First-principles data

Q: What does rev-vdW-DF2//r²SCAN+rVV10 give for ZrCl4 adsorbed on a full inhibitor layer of butanethiol (bound by BuSH + OH* → C4H9S* + H2O; 3.3 per nm²) on a-HfO2 slab with 6.7 surface OH per nm² (A = 1.19 nm² per cell) (remark: not checked against measurements; includes a rearrangement of the surface; one patch of a glass that a learned potential made)?
A: The molecular adsorption energy, E(surface + molecule) − E(surface) − E(molecule) is -1.30 eV.

Q: What does rev-vdW-DF2//r²SCAN+rVV10 give for TiI4 adsorbed on a full inhibitor layer of aniline (bound by aniline → C6H6N* + ½ H2; 4.5 per nm²), less one molecule per cell, on clean TiN(100) (A = 1.78 nm² per cell) (remark: not checked against measurements; its electronic state is in doubt)?
A: The molecular adsorption energy, E(surface + molecule) − E(surface) − E(molecule) is -0.60 eV.